When an O atom (of a hydroxyl; neighbours In at 2.19 Å (which has 6 O), In at 2.21 Å (6 O), In at 2.26 Å (6 O); H at 1.021 Å; 1.02 Å from the defect) at interstitial H (charge +1; as a hydroxyl; nearest metals Ga at 2.5 Å, Ga at 2.6 Å, In at 2.6 Å, In at 2.7 Å and In at 2.7 Å) in amorphous InGaZnO4 (cooled at 3 K/ps) is calculated with r2SCAN with half a core hole (remark: such values missed their lab check; a learned potential made the glass), the defect-induced shift of the same atom's O K-edge onset is 1.50 eV and the change in oxygen K-edge X-ray absorption centroid energy from that of the same atom without the defect is 1.71 eV.